compound  space group  method  net magnetic moment μ [Bohr magnetons per atom]
TiMnBe  Cmcm  DFT-PBE  0.0
CrN (chromium nitride)  No. 186  DFT-PBE  0.0
UTcRuGa  F-43m  DFT-PBE  0.2
K₂SO₄  No. 164  r2SCAN+rVV10  0.0